β-MoSi2 in P6222, +1.2% biaxial strain in the (10-10) plane by DFT-PBEsol → lowest q = 0 optical phonon frequency ν_opt (minus sign if imaginary) 191.2 cm-1
Sr2H3Br in P-3m1 by DFT-HSE06 → lowest q = 0 optical phonon frequency ν_opt (minus sign if imaginary) 81.86 cm-1